Computed values

Task: estimate the DFT-HSE06 result for Pb2HfTiO6 in R3m.
Answer: computed minimum direct band gap 4.283 eV

Q: What does PBE+U give for Na5Mn2Ni5O12 in C2?
A: The a is 5.222 Å, the b-axis lattice constant is 9.255 Å, the length of lattice vector c is 10.19 Å and the conventional-cell β is 97.70 degrees.

Task: estimate the AM05 result for CuAu-type BiNa.
Answer: computed E_g 0.00 eV
Measurements on it find a band gap of 0 eV (L1_0, a metal, no gap).

Task: estimate the DFT-PBE result for Sn2ZnHgO6 in R3 (+1.2% biaxial strain in the (0001) plane).
Answer: V/N 13.1 Å³/atom

Q: What does DFT-HSE06 give for RuTiSr2O6 in P4/mmm (at 3 GPa)?
A: The net spin moment is 0.20 Bohr magnetons per atom.

Task: estimate the PET-OMAD-S (machine-learned potential) result for Cu3LaBa2O7 in Pmmm (+3% uniaxial strain along [001], other dimensions held).
Answer: energy relative to the unstrained structure 5.126 meV atom⁻¹ and uniaxial stress σ (positive in tension) 3.834 GPa

Task: estimate the DFT (LDA) result for Ca6SrSi in P4/mmm (remark: doubtful: the k-mesh, or the interpolation on it, may be too coarse).
Answer: near-Fermi-level density of states (DOS, window half-width ≈ 0.2 eV) 0.795 states/eV per atom

Q: What does LDA+SOC give for In2SbP in P4mm (remark: doubtful)?
A: The near-Fermi-level density of states (DOS, window half-width ≈ 0.2 eV) is 0.216 states/eV per atom.

Task: estimate the DFT-PBEsol result for TiTaCo6 in P4/mmm.
Answer: V/N 11.2 Å³/atom

Q: What does PBE+D3(BJ) give for zinc-blende BP in F-43m?
A: The static relative permittivity is 9.3.
In experiments on it, the static permittivity is 11 (cubic, 298 K).

Task: estimate the DFT-PBE result for Sn5Si7 in P3m1.
Answer: ρ 4.130 g/cc, mean nearest-neighbour distance 2.506 Å, a 4.201 Å, length of lattice vector c 20.79 Å and mean Sn-site bond distance (CN = 4) 2.670 Å

Q: What does DFT-PBEsol give for rock-salt TlBr in Fm-3m (+2.4% uniaxial strain along [001])?
A: The energy relative to the unstrained structure is 2.532 meV atom⁻¹ and the uniaxial stress σ (positive in tension) is 0.935 GPa.

Q: What does DFT-r2SCAN give for VW2ZrSi4 in Pmm2 (at 4 GPa)?
A: The near-Fermi-level density of states (DOS, window half-width ≈ 0.2 eV) is 0.459 states/eV per atom.

Task: estimate the PW91 result for a sheet of SnBiSbTe4 (-3% biaxial strain in its plane).
Answer: computed E_g 0.81 eV

Q: What does DFT (LDA) give for InAgSe2 in P4/mmm?
A: The E_form is -0.30 eV atom⁻¹.
When InAgSe2 (I-42d) is measured, the formation enthalpy is -241.8 kJ/mol.

Task: estimate the GFN1-xTB (tight binding) result for W4SSe6Te in Cm (-1.5% biaxial strain in the (100) plane) (remark: doubtful).
Answer: electron effective mass m* 0.51 m0